DFT results

CeCo4B4-type Rh4YB4, point defect Ag_Rh, 6.25% Ag doping; SG4; density of states within about 0.4 eV of the Fermi level: 0.392 states/eV per atom
SnCuAg2Se4 (space group I-4); r2SCAN+rVV10; density of states within about 0.4 eV of the Fermi level: 0.543 states/eV per atom
La3NPBi (space group P2_1/m); r2SCAN+SOC; density of states within about 0.4 eV of the Fermi level: 0.137 states/eV per atom
Rh (space group Fm-3m), point defect Zr_Rh, on 1 of 27 sublattice sites; r2SCAN; density of states within about 0.4 eV of the Fermi level: 1.274 states/eV per atom
IrCr3 (space group Pm-3n); mTASK; density of states within about 0.4 eV of the Fermi level: 1.250 states/eV per atom
Al2ZnTa (space group P4/mmm), neutral point defect Ta_Zn, calculated in a cell of 32 atoms; r2SCAN; density of states within about 0.4 eV of the Fermi level: 0.368 states/eV per atom
Fe4HfMg (space group F-43m), neutral point defect V_Hf, calculated in a cell of 24 atoms; r2SCAN; density of states within about 0.4 eV of the Fermi level: 0.718 states/eV per atom; spin polarisation near the Fermi level: -49.55 %; net spin moment of the cell: 35.79 μB; largest spin moment on one atom: 2.550 μB
Ru9WTa2 (space group P4/mmm); r2SCAN+SOC; density of states within about 0.4 eV of the Fermi level: 1.012 states/eV per atom
PdCoAs6 (space group C2/m), point defect P_As (site 3 of 4), on 1 of 24 sublattice sites; OFR2; density of states within about 0.4 eV of the Fermi level: 0.399 states/eV per atom
Ti3Ge (space group Pm-3n), neutral point defect Ti_Ge, calculated in a cell of 32 atoms; HSE06; density of states within about 0.4 eV of the Fermi level: 0.942 states/eV per atom
GaCuZr (space group P-6m2); BEEF-vdW; density of states within about 0.4 eV of the Fermi level: 0.634 states/eV per atom
NiPd3Se4 (space group P4_2/m), neutral point defect Ni_i, calculated in a cell of 32 atoms; PBEsol (remark: doubtful: the average over energy may be far from the value at the Fermi level itself, and can even change the other way); density of states within about 0.4 eV of the Fermi level: 0.410 states/eV per atom
WP2 (space group C2/m), Br substituting for P (6-fold site), 1 in 24; PBEsol; density of states within about 0.4 eV of the Fermi level: 0.364 states/eV per atom
hexagonal Fe3Ge, point defect Ni_Fe, 5.56% Ni doping; HSE06; density of states within about 0.4 eV of the Fermi level: 0.324 states/eV per atom; spin polarisation near the Fermi level: -25.13 %; net spin moment of the cell: 49.72 μB; largest spin moment on one atom: 3.102 μB
Y6SbP2S3 (space group P-1); HSE12s; density of states within about 0.4 eV of the Fermi level: 0.275 states/eV per atom
Pt4S3Te5 (space group P3m1), neutral Pt vacancy (site 4 of 4), 36-atom cell; r2SCAN+D3(BJ); density of states within about 0.4 eV of the Fermi level: 0.364 states/eV per atom